Task: estimate the PBEsol result for Pb substituting for Li (next to 1 As, 3 Li and 2 Sb) in Cs2Li4AsSb (Pmm2) (1 in 16) (remark: doubtful).
Answer: net spin magnetic moment per cell 0.246 μ_B and maximum spin magnetic moment on a single atom 0.032 μ_B

Task: estimate the r2SCAN+SOC result for a (1 1 0)-oriented MgNbPt₂ surface (P4/mmm) (8.1 Å film).
Answer: work function φ 4.50 eV

Q: What does optB88-vdW give for ZrFeCoIn (F-43m) (remark: doubtful: the average over energy may be far from the value at the Fermi level itself, and can even change the other way)?
A: The near-Fermi-level density of states (DOS, window half-width ≈ 0.4 eV) is 0.635 states/eV per atom.

Task: estimate the PBEsol result for CoPtNi₂Al₂ (P4mm).
Answer: near-Fermi-level density of states (DOS, window half-width ≈ 0.2 eV) 0.837 states/eV per atom, DOS spin polarization near EF -42.20 %, shear modulus (VRH average) 70.48 GPa, E_Hill 189.0 GPa, stiffness matrix element C11 245.2 GPa and stiffness matrix element C12 158.0 GPa

Q: What does HSE06 give for a Sn atom occupying a Nb lattice site (site 2 of 5) in TiNb₅Al₂C₄ (P3m1) (1 in 20)?
A: The substitution energy E_sub is 4.51 eV.

Q: What does r2SCAN give for a (101̄0)-oriented slab of TiCr₂ (about 8 Å thick, with Mo for the outermost Cr)?
A: The work function φ is 4.04 eV.

Task: estimate the WC result for the (110) surface of RbKCdO2 (I4mm) (8.5 Å film) (remark: doubtful: it includes the strain energy of another functional's geometry).
Answer: γ_surf 0.25 J/m2

Q: What does r2SCAN give for Au₂Cu₃InSn₆ (P3̄m1)?
A: The formation energy per atom is -0.02 eV/atom.